Q: What does r2SCAN molecular dynamics give for one impact of a neutral 25 eV Ar atom on clean Ge(100) surface with the p(2×2) buckled-dimer reconstruction (0° off normal, aimed 0.1 Å from the uppermost Ge, initial line of flight 0.10 Å from top Ge and 1.87 Å from Ge at depth 1.6 Å, T$_{sub}$ = 0 K) (remark: one trajectory, not a mean)?
A: The distance of closest approach between the projectile and any Ge atom is 1.49 Å and the maximum recoil energy of any Ge target atom is 20.29 eV.